We ran PBEsol on HSE06 geometries on a hydrogen interstitial neighboring a boron-for-silicon substitution in 4H-CSi (4H polytype, charge -1, spin 1/2, on the hexagonal site of Si, about C3v symmetry, nucleus: Si with 4 C at 1.88 to 1.89 Å, 4.77 Å from the atom with the most spin, mean of 3 alike) (remark: the isotropic part lacks core polarization) and found that its A_iso(²⁹Si) is -12.3 MHz and its ²⁹Si dipolar hyperfine coupling T (A∥ = a_iso + 2T) is 0.07 MHz.
We ran rev-vdW-DF2 on an adatom of Ni on free-standing monolayer 1T-SnS2 (remark: not checked against measurements) and found that its binding energy of the free neutral atom to the sheet (positive if bound) is 4.67 eV.